Q: What does PBEsol ΔSCF on r2SCAN+rVV10 geometries give for a surface Al atom (bonded to 3 O, and to F of the adsorbate; 0.2 Å above the adsorbate-free surface's top heavy atom) beside intact adsorbed CF4 on bare (0001) surface of α-Al2O3 (adsorbed at an areal density of 0.73/nm²) (remark: its lab check passed, but had no case like this; its calibration, in a metal, may not carry over)?
A: The Al 2p3/2 XPS binding energy referred to the vacuum level of the surface before adsorption and calibrated to a single measured peak is 78.96 eV.

Task: estimate the RPBE ΔSCF on r2SCAN+rVV10 geometries result for a surface Al atom (bonded to 6 Ru and 3 Al, and to 2 O and Ru of the adsorbate; 0.1 Å below the adsorbate-free surface's top heavy atom; one of 2 alike) beside intact adsorbed RuO4 on clean RuAl(110) surface (adsorbed at an areal density of 1.00/nm²) (remark: its lab check passed, but had no case like this; partly dissociated, with a bond stretched by over 18%; its calibration, in a metal, may not carry over; at best metastable, as a reacted form is lower).
Answer: EB(Al 2p3/2) (EF = 0, calibrated to one experimental line) 72.67 eV

Q: What does PBEsol ΔSCF on r2SCAN+rVV10 geometries give for a surface Al atom (bonded to 6 Ni and 3 Al, and to F of the adsorbate; 0.1 Å above the adsorbate-free surface's top heavy atom) beside reacted WF6 (split into F5W (on Al and Ni) and F (on Al)) on bare NiAl(110) (coverage 1.08 per nm²) (remark: its lab check passed, but had no case like this; its calibration, in a metal, may not carry over; other products may be lower)?
A: The EB(Al 2p3/2) (EF = 0, calibrated to one experimental line) is 72.93 eV.

Q: What does r2SCAN ΔSCF on r2SCAN+rVV10 geometries give for a surface Al atom (bonded to 3 N, and to C of the adsorbate; 0.1 Å above the adsorbate-free surface's top heavy atom) beside reacted CF2 (split into CF (on Al and N) and F (on Al)) on bare AlN(10-10) (coverage 1.08 per nm²) (remark: its lab check passed, but had no case like this; its calibration, in a metal, may not carry over; other products may be lower)?
A: The Al 2p3/2 XPS binding energy referred to the vacuum level of the surface before adsorption and calibrated to a single measured peak is 78.42 eV.